Ba3In2P4 (C2/c)
functional: r2SCAN+rVV10
elastic constant (C44): 20.5 GPa
elastic constant (C55): 22.6 GPa
elastic constant (C66): 25.1 GPa
elastic constant (C15): -4.2 GPa
elastic constant (C25): 2.1 GPa
elastic constant (C35): 9.1 GPa